Calculated properties

[GGA-PBE] MgInSe2I (space group P2/m): energy of formation = -0.64 eV/atom
[GGA-PBEsol] Cd₃Pb₂S₄Se (space group Imm2), +1.5% (001) biaxial strain, out-of-plane dimension fixed: calculated smallest direct gap = 1.086 eV
[MS2] TaGe₂ (tantalum digermanide) (space group P6₂22), +2.25% (0001) biaxial strain, out-of-plane dimension fixed: density of states within about 0.2 eV of the Fermi level = 0.371 states/eV per atom
[r²SCAN] BiFeLaO₆Sc (space group R3), uniaxially strained by +1.5% along [0001] (remark: not the ground state): mean transverse strain = -0.253 %
[GGA-PBEsol] GeO₄Si (space group F4̄3m): mean electron mass = 0.49 m_e
[PET-OMat-S (machine-learned potential)] CdPbTe₂ (space group R3̄m), (0001)-plane biaxial strain: +1%: energy relative to the unstrained cell = 1.184 meV/atom, mean in-plane stress, positive in tension = 0.560 GPa
[optB88-vdW] GeSi (space group P6₃/mmc): density of states within about 0.2 eV of the Fermi level = 0.390 states/eV per atom, shear modulus (Hill average) = 23.98 GPa, Young's modulus (Hill average) = 63.50 GPa, energy relative to the P3m1 structure = 419.1 meV/atom
[DFT-LDA] Ba₂GeSnTe₄, 2D sheet (remark: doubtful): electron affinity = 3.38 eV